Simulation summary

LDA gives TaIrRhIn [I-4m2, No. 119] (in the unit cell of ZrIrRhIn) a mean density of states in a window of roughly ±0.2 eV centred on EF of 0.853 states/eV per atom and an average vF of 2.437 10⁵ m/s.